Calculated properties

Q: What does MS1 give for Hf3TaSe4Te4 (No. 8) (remark: doubtful: it includes the strain energy of another functional's geometry)?
A: The heat of formation is -0.92 eV atom⁻¹.

Task: estimate the r2SCAN+SOC result for In2Al3P2As3 (No. 5) (remark: doubtful: it includes the strain energy of another functional's geometry).
Answer: heat of formation -0.56 eV atom⁻¹

Task: estimate the DFT-LDA result for AgF2 (No. 140) (remark: doubtful: it includes the strain energy of another functional's geometry).
Answer: heat of formation -1.26 eV atom⁻¹
In experiments on AgF2 (Pbca), the formation enthalpy is -354 kJ/mol, or -1.22 eV/atom (298.15 K).

Q: What does PET-MAD-S 1.6 (machine-learned potential) give for Zr2Sn (I4/mmm)?
A: The heat of formation is -0.44 eV atom⁻¹.

Q: What does DFT (r2SCAN) give for Co2Rh3PtNi2 (No. 8)?
A: The heat of formation is -0.02 eV atom⁻¹.

Q: What does SCAN+rVV10 give for ordered Mg0.5Cd0.5Te (No. 122) (remark: doubtful: it includes the strain energy of another functional's geometry)?
A: The heat of formation is -0.70 eV atom⁻¹.

Q: What does GAM give for AgAu5Cu10 (Immm)?
A: The heat of formation is 0.00 eV atom⁻¹.

Task: estimate the DFT (r2SCAN) result for Ta2Ru5Rh (Amm2).
Answer: heat of formation -0.27 eV atom⁻¹

Task: estimate the hybrid DFT (HSE06) result for Au6Ag5Ge (No. 71) (remark: doubtful: it includes the strain energy of another functional's geometry).
Answer: heat of formation -0.01 eV atom⁻¹

Q: What does r2SCAN+SOC give for WRu2Pt (No. 63)?
A: The heat of formation is -0.24 eV atom⁻¹.

Q: What does mBEEF give for B1 CdO (remark: doubtful: it includes the strain energy of another functional's geometry)?
A: The heat of formation is -1.17 eV atom⁻¹.
When it is measured, the formation enthalpy is -258.2 kJ/mol, or -1.338 eV/atom (monteponite).

Task: estimate the hybrid DFT (HSE06) result for Sr2ZrSnO6 (No. 14).
Answer: heat of formation -2.86 eV atom⁻¹